Benchmark for LuAgTe2 (P3m1)

Density: experiment: 8.06 g/cm³ (trigonal, CuScS2 type, X-ray) | calculated: r²SCANh 7.2 g/cm³; HSE06 hybrid DFT 7.13 g/cm³; r2SCAN meta-GGA 7.22 g/cm³; vdW-DF-cx 7.46 g/cm³; r²SCAN+rVV10 7.36 g/cm³